| Formula | Symmetry | Functional | Remark | Mixing energy relative to Ni₂Cu and Ni₂Li in the P-3m1 structure [meV atom⁻¹] |
|---|---|---|---|---|
| trigonal Ni₈Li₃Cu | P-3m1, #164 | HSE06 | doubtful | -62.75 |